DFT results

InGaAs2, recoiling Ga atom, CuAu-ordered zinc blende structure, bonded to 4 As, 144-atom cell at 0 K, kicked along [-0.41 -1 -0.02], 41° from pointing at a bonded neighbour, on a line that passes 1.3 Å from the As atom 4.7 Å ahead, one trajectory after a recoil of 24.8 eV by r²SCAN molecular dynamics → kinetic energy of the primary knock-on atom at 652.86 fs 0.41 eV, kinetic energy of the primary knock-on atom at 975.36 fs 0.19 eV, kinetic energy of the primary knock-on atom at 1462.86 fs 0.15 eV
hexagonal SiC (space group No. 186), C primary knock-on atom (PKA), 4H polytype, single trajectory of a 97.2 eV PKA on one of the inequivalent sites, coordinated by 4 Si, 192-atom supercell at 0 K, recoil direction about 3° from [000-1] and 3° from the direction to a bonded neighbor, impact parameter 0.1 Å with the Si atom 1.9 Å ahead by r²SCAN molecular dynamics → kinetic energy of the primary knock-on atom at 23.81 fs 13.35 eV, kinetic energy of the primary knock-on atom at 36.34 fs 2.62 eV, kinetic energy of the primary knock-on atom at 54.68 fs 2.05 eV, kinetic energy of the primary knock-on atom at 80.24 fs 2.13 eV, kinetic energy of the primary knock-on atom at 121.09 fs 0.62 eV, kinetic energy of the primary knock-on atom at 181.48 fs 0.04 eV
hexagonal GaN (space group No. 186), N primary knock-on atom (PKA), wurtzite, coordinated by 4 Ga, 192-atom supercell at 0 K, recoil direction about 3° from [10-10] and 59° from the direction to a bonded neighbor, impact parameter 0.5 Å with the Ga atom 3.7 Å ahead, single trajectory at a recoil energy of 20.6 eV by r²SCAN molecular dynamics → kinetic energy of the primary knock-on atom at 292.6 fs 0.10 eV, kinetic energy of the primary knock-on atom at 439.21 fs 0.03 eV
WS2, W primary knock-on atom (PKA), polytype 2H, knock-on atom with 6 bonds to S, 150-atom box at 0 K, r2SCAN+rVV10 cell parameters, knock-on direction roughly 3° from [-1010] and 38° away from heading toward a bonded neighbor, S atom 1.9 Å ahead lying 1.5 Å off the launch axis, initial kinetic energy 32.6 eV, one simulation by r²SCAN molecular dynamics (remark: may be off, as a trajectory didn't conserve energy well) → kinetic energy of the primary knock-on atom at 8.88 fs 28.69 eV, kinetic energy of the primary knock-on atom at 13.05 fs 24.49 eV, kinetic energy of the primary knock-on atom at 20.08 fs 17.29 eV, kinetic energy of the primary knock-on atom at 29.52 fs 9.43 eV, kinetic energy of the primary knock-on atom at 41.28 fs 3.41 eV, kinetic energy of the primary knock-on atom at 66.12 fs 0.73 eV